According to BLYP, Cs2Lu2Bi2S [I4/mmm] (+1.6% uniaxial strain along [100]) has a near-Fermi-level density of states (DOS, window half-width ≈ 0.2 eV) of 0.282 states/eV per atom.

According to PBEsol, FeGa6Ge2 [P-62m] has a near-Fermi-level density of states (DOS, window half-width ≈ 0.2 eV) of 0.367 states/eV per atom.

At the r²SCAN-L level, Y2Li2In [P4/mbm] (on the lattice of Y2Cu2In) shows a near-Fermi-level density of states (DOS, window half-width ≈ 0.2 eV) of 1.227 states/eV per atom.

At the PBEsol level, ordered GeS0.25Se0.25Te0.5 [P-4m2] shows a near-Fermi-level density of states (DOS, window half-width ≈ 0.2 eV) of 0.319 states/eV per atom.

According to HSE06, MgLa2 [I4/mmm] has a near-Fermi-level density of states (DOS, window half-width ≈ 0.2 eV) of 1.065 states/eV per atom, a Fermi-surface average of vF of 2.726 10⁵ m/s, a shear modulus (VRH average) of 17.20 GPa, a VRH-averaged elastic modulus E of 42.48 GPa, a single-crystal elastic constant C11 of 47.92 GPa and a single-crystal elastic constant C12 of 20.59 GPa.

According to r²SCAN, Hf3NbCN3 [Amm2] (-1.5% biaxial strain in the (001) plane, other dimensions held) has a near-Fermi-level density of states (DOS, window half-width ≈ 0.2 eV) of 0.278 states/eV per atom and a direction-averaged in-plane stress σip (positive for tension) of -11.85 GPa.

At the r²SCAN level, Ta5NbC3 [P31m] shows a near-Fermi-level density of states (DOS, window half-width ≈ 0.2 eV) of 0.241 states/eV per atom.

According to rMS-RPBEl, LaMnIn5 [P4/mmm] (+1% biaxial strain in the (100) plane, other dimensions held) has a near-Fermi-level density of states (DOS, window half-width ≈ 0.2 eV) of 0.546 states/eV per atom, a spin polarization near EF of -16.29 % and a highest spin moment of any atom of 3.431 μ_B.

According to PBEsol, Cu2Hf3Si4 [C2/m] has a near-Fermi-level density of states (DOS, window half-width ≈ 0.2 eV) of 0.238 states/eV per atom.

At the MS1 level, PtNi3Se6 [R3] shows a near-Fermi-level density of states (DOS, window half-width ≈ 0.2 eV) of 0.538 states/eV per atom.

At the PBEsol+SOC level, EuCa2Sn4 [Immm] shows a near-Fermi-level density of states (DOS, window half-width ≈ 0.2 eV) of 0.777 states/eV per atom, a highest spin moment of any atom of 6.556 μ_B and a maximum absolute site-resolved orbital moment m_orb of 0.256 μ_B.

According to r²SCAN, PdNi5 [P-62m] (on the lattice of MnNi5) has a near-Fermi-level density of states (DOS, window half-width ≈ 0.2 eV) of 1.680 states/eV per atom, a spin polarization near EF of -84.40 % and a highest spin moment of any atom of 0.793 μ_B.

At the SCAN+rVV10 level, Ru3Al2Si [Cmmm] shows a near-Fermi-level density of states (DOS, window half-width ≈ 0.2 eV) of 0.542 states/eV per atom.

At the r²SCAN level, Mo6InSi [P4/mmm] shows a near-Fermi-level density of states (DOS, window half-width ≈ 0.2 eV) of 0.825 states/eV per atom, a shear modulus (VRH average) of 66.37 GPa, a VRH-averaged elastic modulus E of 181.7 GPa, a single-crystal elastic constant C11 of 324.5 GPa, a single-crystal elastic constant C12 of 170.3 GPa and a single-crystal elastic constant C13 of 199.3 GPa.

At the SOGGA level, Co2Ag2Cu3 [I4mm] shows a near-Fermi-level density of states (DOS, window half-width ≈ 0.2 eV) of 0.911 states/eV per atom, a spin polarization near EF of -69.13 % and a highest spin moment of any atom of 1.822 μ_B.

According to LDA, ordered SnS1.5Te0.5 [P3m1] (-3% uniaxial strain along [1-100]) has a near-Fermi-level density of states (DOS, window half-width ≈ 0.2 eV) of 0.295 states/eV per atom.

At the HSE03 level, Ti6Y2N [P-3m1] (on the lattice of Ti6In2N) (remark: doubtful: the average over energy may be far from the value at the Fermi level itself, and can even change the other way) shows a near-Fermi-level density of states (DOS, window half-width ≈ 0.2 eV) of 0.734 states/eV per atom.

According to TM, CaNiSi2 [P63/mmc] has a near-Fermi-level density of states (DOS, window half-width ≈ 0.2 eV) of 0.317 states/eV per atom and an energy difference ΔE with respect to the Cmcm phase of 9.36 meV per atom.

At the PBEsol level, ordered PtGe0.4Si0.6 [P2/m] (at 4.5 GPa) shows a near-Fermi-level density of states (DOS, window half-width ≈ 0.2 eV) of 0.371 states/eV per atom.

According to PBEsol, LaPtPb2Si [I4mm] (-2.4% uniaxial strain along [110]) has a near-Fermi-level density of states (DOS, window half-width ≈ 0.2 eV) of 0.341 states/eV per atom, an energy difference ΔE with respect to the unstrained lattice of 3.578 meV per atom and an axial stress under uniaxial loading (tensile positive) of -2.045 GPa.

According to optB88-vdW, NbIrCo2 [Amm2] (-1% uniaxial strain along [010]) has a near-Fermi-level density of states (DOS, window half-width ≈ 0.2 eV) of 0.821 states/eV per atom.

According to rSCAN, VAg8 [I4/mmm] has a near-Fermi-level density of states (DOS, window half-width ≈ 0.2 eV) of 0.494 states/eV per atom, a spin polarization near EF of 36.52 % and a highest spin moment of any atom of 2.742 μ_B.

According to MS-PBEl, KSmS2 [R-3m] has a near-Fermi-level density of states (DOS, window half-width ≈ 0.2 eV) of 1.030 states/eV per atom, a Fermi-surface average of vF of 0.584 10⁵ m/s, a spin polarization near EF of 100 % and a highest spin moment of any atom of 5.079 μ_B.

At the MGGAC level, Ti2Fe3Al [P4/mmm] (on the lattice of V2Fe3Al) (remark: doubtful: the average over energy may be far from the value at the Fermi level itself, and can even change the other way) shows a near-Fermi-level density of states (DOS, window half-width ≈ 0.2 eV) of 0.509 states/eV per atom.

According to r²SCAN+D3(BJ), SnV2S5Te [P3m1] (on the lattice of SnMo2S5Te) has a near-Fermi-level density of states (DOS, window half-width ≈ 0.2 eV) of 0.112 states/eV per atom, a spin polarization near EF of 76.04 % and a highest spin moment of any atom of 1.223 μ_B.

According to MS2, SbGa3P4 [P3m1] has a near-Fermi-level density of states (DOS, window half-width ≈ 0.2 eV) of 0.337 states/eV per atom.

At the LDA level, full-Heusler MnCo2Sn shows a near-Fermi-level density of states (DOS, window half-width ≈ 0.2 eV) of 0.340 states/eV per atom, a Fermi-surface average of vF of 5.094 10⁵ m/s, a spin polarization near EF of 77.83 % and a highest spin moment of any atom of 3.010 μ_B. In experiments on MnCo2Sn (Fm-3m), the ordered moment is 4 μB (L2_1, for Mn).

At the r²SCAN level, TiCo4Ge3 [I4/mmm] (-1.2% biaxial strain in the (001) plane) shows a near-Fermi-level density of states (DOS, window half-width ≈ 0.2 eV) of 0.282 states/eV per atom, a spin polarization near EF of 78.32 % and a highest spin moment of any atom of 1.049 μ_B.

According to optB88-vdW, Co4PtAl5 [P4/mmm] has a near-Fermi-level density of states (DOS, window half-width ≈ 0.2 eV) of 0.355 states/eV per atom.

According to r²SCAN, NbIr2 [C2/m] has a near-Fermi-level density of states (DOS, window half-width ≈ 0.2 eV) of 0.848 states/eV per atom, a shear modulus (VRH average) of 114.3 GPa, a VRH-averaged elastic modulus E of 302.9 GPa, a Poisson's ratio from the Hill-averaged bulk and shear moduli of 0.325, a polycrystalline longitudinal sound velocity of 5.059 km/s and a vt (polycrystal) of 2.576 km/s.

According to r²SCAN, Y2CoNi4Si3 [P-4m2] (+1% uniaxial strain along [100]) has a near-Fermi-level density of states (DOS, window half-width ≈ 0.2 eV) of 0.631 states/eV per atom, a spin polarization near EF of -10.90 %, a highest spin moment of any atom of 1.939 μ_B, an energy difference ΔE with respect to the unstrained lattice of 0.841 meV per atom and an axial stress under uniaxial loading (tensile positive) of 1.906 GPa.

At the rSCAN level, CoGaGe [P4/nmm] (+2.4% biaxial strain in the (001) plane, other dimensions held) shows a near-Fermi-level density of states (DOS, window half-width ≈ 0.2 eV) of 0.326 states/eV per atom, a spin polarization near EF of 7.12 % and a highest spin moment of any atom of 0.773 μ_B.